MACE-MPA-0 (machine-learned potential) gives Zn2Pb2SSe3 (P3m1) a volume per atom of 29.9 A^3/atom.

v2-sregTM gives Mo7Al (Fm-3m) (remark: doubtful) an electronic DOS in a window of about ±0.2 eV centered on the Fermi energy of 0.997 states/eV per atom.